Computed values

As1 Ga1, boron–vacancy defect pair (B<sub>Ga</sub>–Va<sub>As</sub>), net spin 0 μB at charge +3 and 1 μB at charge +2; HISS + one-dimensional multiphonon theory with HSE06 coupling (remark: one charge is never the lowest (negative U); such values missed their lab check badly, and real capture can be far faster); direct multiphonon capture cross-section at 300 K (hole capture at charge +2): 5.3e-18 cm²